DFT results

With PET-OMat-S (machine-learned potential), we obtain for the (100) AgCu6 surface [Immm] (3.9 Å film) a surface energy σ of 1.53 J m⁻².
Calculations on the (110) Co3GaAl2 surface [P4/mmm] (6.0 Å film) with HSE (remark: doubtful: it includes the strain energy of another functional's geometry) yield a surface energy σ of 2.30 J m⁻².
With r²SCAN, we obtain for the (010) MgBeSe2 surface [Cm] (3.8 Å film) a surface energy σ of 0.36 J m⁻².
Calculations on the (001) MgHfSb surface [P4/nmm] (7.3 Å film) with LDA (remark: doubtful: it includes the strain energy of another functional's geometry) yield a surface energy σ of 0.70 J m⁻².
Calculations on the (110) AuAg4 surface [I4/mmm] (4.1 Å film) with LDA (remark: doubtful: it includes the strain energy of another functional's geometry) yield a surface energy σ of 1.57 J m⁻².
With SevenNet-0 (machine-learned potential), we obtain for the (010) AgCd2GaSe4 surface [Cm] (6.3 Å film) a surface energy σ of 0.20 J m⁻².
Calculations on the (001) BaMgO2 surface [Pnma] (18.0 Å film) with vdW-DF (remark: doubtful: it includes the strain energy of another functional's geometry) yield a surface energy σ of 1.14 J m⁻².
With GGA-PBEsol, we obtain for the (010) ordered Hg0.5Zn0.5S surface [Pmc21] (6.9 Å film) a surface energy σ of 0.25 J m⁻².
With LDA, we obtain for the (010) YNbO4 surface [P2/c] (16.2 Å film) (remark: doubtful: it includes the strain energy of another functional's geometry) a surface energy σ of 1.83 J m⁻².
With GGA-PBEsol, we obtain for the (100) BaScSn surface [P4/nmm] (5.0 Å film) a surface energy σ of 0.78 J m⁻².
With r2SCAN+rVV10, we obtain for the (110) Mn2ZnGa surface [Fm-3m] (8.3 Å film) a surface energy σ of 1.52 J m⁻².
With r²SCAN, we obtain for the (110) ordered CoIn0.2Al0.8 surface [P4/mmm] (8.0 Å film) a surface energy σ of 2.17 J m⁻².